First-principles data

1. CdRhSi2 (P4/nmm): DFT-HSE06 calculated bandgap 0.0 eV
2. lead tin sulfide Pb₃SnS₄ (No. 15), -1.5% uniaxial strain along [001], other dimensions held: HSE03 calculated bandgap 0.2 eV
3. Hf-Fe-Co compound Hf₃FeCo₂ (No. 123): optB88-vdW (remark: doubtful) net spin moment 0.1 Bohr magnetons per atom
4. Ge₆Si₅C₃ (No. 8), +2% uniaxial strain along [001], other dimensions held: DFT-r2SCAN N(E) within ~0.4 eV of EF 0.058 states/eV per atom, strain energy Es 4.042 meV atom⁻¹, uniaxial stress (+ tensile, − compressive) 3.983 GPa
5. bismuth iron oxide BiFeO₃ (No. 99), -1.5% uniaxial strain along [100]: PBEsol+DMFT highest long-lived on-site d-electron moment in the paramagnetic (PM) phase 4.660 μ_B, maximum short-time (τ = 0) d-shell moment 4.691 μ_B
6. C₁₈H₁₀F₂N₂O₄ (No. 2), at 2 GPa: r²SCAN+D3(BJ) N(E) within ~0.4 eV of EF 0.078 states/eV per atom
7. V-Mn-Ni compound VMnNi₂ (No. 139): DFT-PBEsol (remark: doubtful) ΔEf -0.2 eV/atom
8. Fr₂AsOF₅ (No. 107), at 3 GPa: DFT-HSE06 volumetric strain -12.99 %
9. Au-Pd-Cu-Sn compound AuPd₂CuSn₂ (No. 156), +0.5% uniaxial strain along [1-100]: r²SCAN+D3(BJ)+SOC N(E) within ~0.2 eV of EF 0.285 states/eV per atom, strain energy Es -0.045 meV atom⁻¹, uniaxial stress (+ tensile, − compressive) -0.819 GPa
10. vanadium germanide V₃Ge (No. 63): DFT-PBEsol N(E) within ~0.2 eV of EF 0.745 states/eV per atom, G_VRH 79.32 GPa, VRH Young's modulus 209.8 GPa, polycrystalline Poisson's ratio ν (Hill average) 0.323, speed of sound (longitudinal, polycrystalline) 6.506 km/s, polycrystalline shear wave velocity 3.330 km/s
11. hafnium zirconium tin sulfide HfZrSn₂S₈ (No. 10), +6.75% shear strain between [100] and [010]: HSE06+D3 calculated bandgap 1.0 eV
12. CsCN (No. 59): DFT (LDA) conduction-band effective mass 0.69 m0
13. Ni-Cu-Al compound Ni₂CuAl₅ (No. 3): DFT-r2SCAN ΔEf -0.3 eV/atom
14. copper zinc oxide Cu₆ZnO₈ (No. 225): SevenNet-l3i5 (machine-learned potential) bulk modulus K 141 GPa
15. rubidium lanthanum thallium selenide RbLa₂TlSe₄ (No. 187): HSE12s calculated lowest direct bandgap 3.185 eV, harmonic average of the effective mass of holes over crystal directions 0.990 m0
16. Mg2HgS2Te (Imm2), on the lattice of Cd2HgS2Te: MACE-MPA-0 (machine-learned potential) bulk modulus K 32 GPa